{"compound": "Rb2MgSnF6", "space_group": "Fm-3m, cubic", "method": "r2SCAN", "number of electrons in occupied 2p states per F atom": 5.8, "centroid of the occupied F 2p PDOS (E_VBM = 0) [eV]": -3.80}
{"compound": "Ag2SnTe2S", "space_group": "Cmc21, orthorhombic", "method": "r2SCAN+rVV10", "m*_h,a [mₑ]": 0.87, "effective mass of holes in the c direction [mₑ]": 1.1, "m*_h,b [mₑ]": 1.4}
{"compound": "KNiRhF5", "space_group": "Imma, orthorhombic", "method": "r2SCAN+U", "enthalpy of formation [eV atom⁻¹]": -2.23}
{"compound": "Ca2Pd4Zn5", "space_group": "Fmmm, orthorhombic", "method": "r2SCAN", "plasma energy [eV]": 4.15, "Fermi velocity v_F (rms) [×10⁵ m/s]": 6.21, "λ × ρ_0 [×10⁻¹⁶ Ω m²]": 19.9, "minimum plasma energy ħω_p [eV]": 2.99, "maximum plasma frequency [eV]": 5.78, "product of resistivity and electron mean free path along the most favourable axis [×10⁻¹⁶ Ω m²]": 11.5}
{"compound": "BaPdAlSi2", "space_group": "I-4m2, tetragonal", "method": "r2SCAN", "remark": "metallic, and in good metals electrons carry most of the heat", "electronic thermal conductivity κ_e at 300 K estimated using the Wiedemann-Franz law [W m-1 K-1]": 21, "B/G ratio": 1.72, "longitudinal elastic wave velocity (v_l) [km/s]": 5.19, "S-wave velocity V_S [km/s]": 2.97, "average elastic wave velocity v_m [km/s]": 3.30, "θ_D [K]": 360, "minimum lattice contribution to the thermal conductivity [W m-1 K-1]": 0.84}
{"compound": "MgRh4", "space_group": "I4/m, tetragonal", "method": "r2SCAN", "enthalpy of formation [eV atom⁻¹]": -0.17}
{"compound": "C10H10Cl2N2", "space_group": "C2/c, monoclinic", "method": "r2SCAN+rVV10", "number of electrons in occupied 3p states per Cl atom": 5.7, "centroid of the occupied Cl 3p PDOS (E_VBM = 0) [eV]": -0.34}
{"compound": "C16H12CdO5", "space_group": "P2/c", "method": "HSE06", "computed E_g^dir [eV]": 2.67, "computed E_g (with SOC) [eV]": 2.52}
{"compound": "Hf2ZrNiPt2Al3", "space_group": "Amm2, orthorhombic", "method": "r2SCAN", "elastic modulus c44 [GPa]": 84.5, "elastic modulus c55 [GPa]": 111, "elastic modulus c66 [GPa]": 107}
{"compound": "Zr2Ge", "space_group": "I4/mmm, tetragonal", "method": "r2SCAN", "real permittivity ε′ at 633 nm": -0.01, "ε″(633 nm)": 22}
{"compound": "SrAg2BS4", "space_group": "I-42m, tetragonal", "method": "r2SCAN", "wavelength at the reflectance minimum [nm]": 660, "dip reflectivity R_dip [%]": 10}
{"compound": "TiNi2B4", "space_group": "Immm", "method": "r2SCAN", "average net Bader charge per Ti atom [e]": 1.54, "average net Bader charge per Ni atom [e]": 0.23, "average net Bader charge per B atom [e]": -0.50}
{"compound": "Zr6PtO", "space_group": "P-1, triclinic", "method": "r2SCAN", "hyperbolic window width [eV]": 0.00, "mean ε2 over 800–2500 nm (interband only, no Drude term)": 41}
{"compound": "Fe5AlSi4", "space_group": "P4/mmm, tetragonal", "system": "Fe-57 Moessbauer spectrometry", "method": "r2SCAN", "average isomer shift relative to α-Fe [mm/s]": 0.19}
{"compound": "BaBeCl4", "space_group": "P21/m", "method": "r2SCAN+rVV10", "main component V_zz of the EFG tensor at Ba [×10²¹ V/m²]": -4.26, "EFG asymmetry (Ba)": 0.35, "Ba NQCC (absolute value) [MHz]": 24.3, "highest-frequency Ba NQR line [MHz]": 12.4, "main component V_zz of the EFG tensor at Be [×10²¹ V/m²]": -0.048, "EFG asymmetry (Be)": 0.61}
{"compound": "CuNb2Se4S2", "space_group": "C2/m, monoclinic", "method": "r2SCAN+rVV10", "elastic modulus c11 [GPa]": 39.2, "elastic modulus c12 [GPa]": 11.8, "elastic modulus c13 [GPa]": 21.7, "elastic modulus c22 [GPa]": 163, "elastic modulus c23 [GPa]": 26.8, "elastic modulus c33 [GPa]": 127}
{"compound": "stibivanite (VSb2O5)", "space_group": "C2/c", "method": "r2SCAN+U", "average spin moment m_s per V site including the moments it induces [μ_B]": 1}
{"compound": "RbNpSn2Br8", "space_group": "P2/m", "method": "r2SCAN+U", "Np-projected spin moment magnitude from a calculation with spin-orbit coupling [μ_B]": 3.65, "net spin moment with SOC [μB per formula unit]": 3.88}
{"compound": "Ag5GaAl", "space_group": "Cmcm, orthorhombic", "method": "r2SCAN", "Al NQCC (absolute value) [MHz]": 9.41, "highest-frequency Al NQR line [MHz]": 2.78}
{"compound": "Sc5Zr4Zn", "space_group": "P4/mmm", "method": "r2SCAN", "main component V_zz of the EFG tensor at Zn [×10²¹ V/m²]": -2.25, "EFG asymmetry (Zn)": 0.00, "Zn NQCC (absolute value) [MHz]": 6.63, "highest-frequency Zn NQR line [MHz]": 1.99}
{"compound": "Mg6Pd2Ag", "space_group": "P-3m1", "method": "r2SCAN", "bulk modulus B_0 [GPa]": 68}
{"compound": "C10H22Br2N4O2", "space_group": "P-1, triclinic", "method": "r2SCAN+rVV10", "elastic modulus c44 [GPa]": 7.5, "elastic modulus c55 [GPa]": 13.4, "elastic modulus c66 [GPa]": 6.2, "elastic modulus c14 [GPa]": 1.6, "elastic modulus c15 [GPa]": -1.7, "elastic modulus c16 [GPa]": -0.6}
{"compound": "ScCuZn2", "space_group": "Fm-3m", "method": "r2SCAN", "Sc 3d partial density of states at the Fermi level per eV per Sc atom": 0.84, "Cu 3d partial density of states at the Fermi level per eV per Cu atom": 0.14, "Zn 3d partial density of states at the Fermi level per eV per Zn atom": 0.009}
{"compound": "V2CuGa", "space_group": "P4/mmm", "method": "r2SCAN", "minimum copper–gallium bond distance d_min [Å]": 2.56, "first-neighbor distance r(V–V) [Å]": 2.56}